DFT results

At the vdW-DF2 level, Ti2PdAg (Fm-3m) (constrained to the Sc2PdAg lattice) shows a calculated electronic band gap of 0.00 eV.
According to PBEsol, K2LaBiS4 (P2/m) has a low-frequency dielectric constant of 25.6.
According to SCAN+rVV10, FrInO2 (I-42d) (+2% uniaxial deformation along [100]) has a calculated direct gap Eg,dir of 2.104 eV.
At the r2SCAN+rVV10 level, B2Al2P3As (P3m1) shows a V/N of 16.5 A^3/atom.